With hybrid DFT (HSE06), we obtain for C on N's site next to Ti on Al's site in wurtzite AlN in P63mc (charge +1, spin 1/2, about C3v symmetry, nucleus: N with 1 Ti at 1.92 Å and 3 Al at 1.92 to 1.93 Å, 3.15 Å from the atom with the most spin, mean of 3 alike) a ¹⁴N principal hyperfine coupling constant (smallest in magnitude) of -0.68 MHz, a ¹⁴N HFC principal value A_ii (second largest in magnitude) of -0.81 MHz, a principal ¹⁴N hyperfine coupling constant of largest magnitude of -0.90 MHz and a core-polarization contribution to the ¹⁴N isotropic hyperfine coupling constant of 0.42 MHz.